Within HSE06 on r2SCAN geometries, an O atom (bonded to 2 In and 2 Zn; 3.13 Å from the defect) at an O vacancy holding one H (charge -1; as H on metal; the missing O was bonded to 3 In and 1 Zn; nearest metals Zn at 1.7 Å, In at 2.0 Å, In at 2.3 Å, In at 2.3 Å and Zn at 3.0 Å) in InGaZnO4 in the amorphous phase (remark: such values missed their lab check; a learned potential made the glass; it may ionize in a larger cell; metals trap two of the electrons, and in HSE06 such forms are almost never as stable as charge +1) is found to have a ¹⁷O quadrupole coupling constant (C_Q) of -3.19 MHz.
Within r2SCAN meta-GGA, an O atom (bonded to 2 Ga and 1 Zn; 3.49 Å from the defect) at interstitial H (charge +1; as a hydroxyl; nearest metals Zn at 2.5 Å, In at 2.5 Å, Ga at 2.5 Å, Zn at 2.6 Å and In at 2.7 Å) in a-InGaZnO (In:Ga:Zn = 1:3:2) (remark: such values missed their lab check; a learned potential made the glass) is found to have a ¹⁷O quadrupole coupling constant (C_Q) of 3.47 MHz and an asymmetry η_Q of the quadrupole coupling tensor of 0.10.
An O atom (bonded to 4 In; 2.76 Å from the defect) at an O vacancy (charge +2; the missing O was bonded to 3 In; nearest metals In at 2.2 Å, In at 2.3 Å, In at 2.3 Å, In at 3.6 Å and In at 3.6 Å) in amorphous In-Ga oxide (In:Ga = 3:1) was studied in LAK on r2SCAN geometries (remark: such values missed their lab check; a learned potential made the glass), where its ¹⁷O quadrupole coupling constant (C_Q) equals 3.54 MHz.
Within HSE06 on r2SCAN geometries, an O atom (bonded to 1 In, 1 Ga and 1 Zn at 1.84 to 2.14 Å) in a-InGaZnO (In:Ga:Zn = 1:2:1) (defect-free, melt-quenched sample 2) (remark: such values missed their lab check; a learned potential made the glass) is found to have a ¹⁷O quadrupole coupling constant (C_Q) of 5.05 MHz.